Simulation summary

formula, symmetry, theory, result, expt.
Mg2Pt, P4/mmm, DFT-r2SCAN, density 6.72 g/cm³; cohesive energy 3.72 eV/atom; states at Fermi level 0.303 per eV per atom, -
scheelite-type SrZnF4, -, DFT-r2SCAN, density 4.41 g/cm³; energy above competing phases 17 meV/atom; cohesive energy 4.53 eV/atom, -
LiSrAlP2, P3m1, r²SCAN+rVV10, density 2.94 g/cm³; cohesive energy 3.90 eV/atom, -
LaMgSn2, P4/mmm, DFT-r2SCAN, density 6.15 g/cm³; energy above competing phases 63 meV/atom; states at Fermi level 0.55 per eV per atom, -
AgOCN, P21/m, rev-vdW-DF2, density 4.07 g/cm³; energy above competing phases 258 meV/atom, density 4 g/cm³ (cyanate)
Al3B4N, Cm, DFT-r2SCAN, density 3.00 g/cm³; cohesive energy 5.40 eV/atom; states at Fermi level 0.09 per eV per atom, -
Rb3Mg2H7, I4/mmm, r²SCAN+rVV10, density 2.78 g/cm³; energy above competing phases 2 meV/atom; cohesive energy 2.23 eV/atom, -
Li2AlBS4, I-4, DFT-r2SCAN, density 2.15 g/cm³; energy above competing phases 26 meV/atom; cohesive energy 4.26 eV/atom, -
RbPt2S3, R-3m, r²SCAN+rVV10, density 6.66 g/cm³; energy above competing phases -49 meV/atom; cohesive energy 4.51 eV/atom, -
Li7SbS6, R3, DFT-r2SCAN, density 2.27 g/cm³; energy above competing phases 68 meV/atom; cohesive energy 3.38 eV/atom, -
ZnC2H6, Pnnm, r²SCAN+rVV10, density 1.87 g/cm³; energy above competing phases 164 meV/atom; cohesive energy 3.51 eV/atom, -
Na2TaNbO6, R3, r²SCAN+rVV10, density 5.87 g/cm³; energy above competing phases 4 meV/atom; cohesive energy 6.30 eV/atom, -
PdIn, P6/mmm, r²SCAN+rVV10, density 9.17 g/cm³; cohesive energy 4.09 eV/atom; states at Fermi level 0.383 per eV per atom, -
KNaSiF6, R3, DFT-r2SCAN, density 2.73 g/cm³; energy above competing phases 41 meV/atom; cohesive energy 4.66 eV/atom, -
RbGa3, I-4m2, DFT-r2SCAN, density 4.95 g/cm³; energy above competing phases -49 meV/atom; cohesive energy 2.54 eV/atom, -
AlTaO4, I4_1md, DFT-r2SCAN, density 7.30 g/cm³; energy above competing phases 42 meV/atom; cohesive energy 6.99 eV/atom, "AlTaO4 (alumotantite, Pbcn): density 7.47 g/cm³"
Sr(N3)2, Fddd, DFT-r2SCAN, density 2.73 g/cm³; energy above competing phases 60 meV/atom; cohesive energy 4.59 eV/atom, density 2.73 g/cm³
Bi2Sb, P-3m1, DFT-r2SCAN, density 9.10 g/cm³; cohesive energy 2.30 eV/atom; states at Fermi level 0.513 per eV per atom, "Bi2Sb (R-3m): density 8.886 g/cm³ (287.15 K, specific gravity of Bi-Sb alloy)"
RbCuSe, I4_1/amd, r²SCAN+rVV10, density 3.99 g/cm³; energy above competing phases -6 meV/atom; cohesive energy 3.35 eV/atom, -
BiAlF6, R-3, r²SCAN+rVV10, density 5.52 g/cm³; energy above competing phases 66 meV/atom; cohesive energy 4.67 eV/atom, -
half-Heusler MgPdSb, -, DFT-r2SCAN, density 6.72 g/cm³; energy above competing phases -52 meV/atom; cohesive energy 3.45 eV/atom; states at Fermi level 0.40 per eV per atom, -
AcThPTe, R3m, DFT-r2SCAN, density 8.22 g/cm³; energy above competing phases 73 meV/atom; cohesive energy 5.46 eV/atom; states at Fermi level 0.30 per eV per atom, -
K4Lu3SbSe8, R-3m, r²SCAN+rVV10, density 5.37 g/cm³; cohesive energy 4.31 eV/atom, -
SrRe2O8, P4/nnc, DFT-r2SCAN, density 4.43 g/cm³; energy above competing phases -199 meV/atom; cohesive energy 5.80 eV/atom, SrRe2O8 (phase not stated): density 4.95 g/cm³
LiBaBS3, P21/c, r²SCAN+rVV10, density 3.28 g/cm³; energy above competing phases -18 meV/atom; cohesive energy 4.74 eV/atom, -
ZrVSi, P4/nmm, DFT-r2SCAN, density 5.78 g/cm³; energy above competing phases -68 meV/atom; cohesive energy 5.82 eV/atom; states at Fermi level 0.43 per eV per atom, -
FeRuAl2, I4/mmm, DFT-r2SCAN, density 6.83 g/cm³; cohesive energy 5.01 eV/atom; states at Fermi level 0.527 per eV per atom, -
BaBeSiO4, P31c, r²SCAN+rVV10, density 4.40 g/cm³; energy above competing phases -9 meV/atom; cohesive energy 6.43 eV/atom, -
BeAlB, F-43m, DFT-r2SCAN, density 2.56 g/cm³; cohesive energy 4.61 eV/atom; states at Fermi level 0.013 per eV per atom, -
HfO2, P-3m1, DFT-r2SCAN, density 8.00 g/cm³; cohesive energy 7.52 eV/atom, "HfO2 (phase not stated): cohesive energy 7.815 eV per atom (heats of formation); HfO2 (tetragonal, P42/nmc): density 10010 kg/m³"
CaZn2AsP, P2_1/m, DFT-r2SCAN, density 4.62 g/cm³; cohesive energy 3.08 eV/atom, -
LuYAg2, Fm-3m, DFT-r2SCAN, density 8.66 g/cm³; energy above competing phases 3 meV/atom; cohesive energy 3.86 eV/atom; states at Fermi level 0.59 per eV per atom, -